Computed values

## HgSe3 (C2), temperature: 600, bands: hse06, carriers: electrons, doping: 19
r2SCAN's bands fitted to HSE06's (with spin-orbit coupling) results
band gap of the bands used, in HSE06 with spin-orbit coupling: 1.71 eV

## Re$_2$IrB$_6$ (Pmmn)
r2SCAN results
density: 12.60 g/cm³
energy above competing phases: 53 meV/atom
cohesive energy: 6.91 eV/atom
states at Fermi level: 0.20 per eV per atom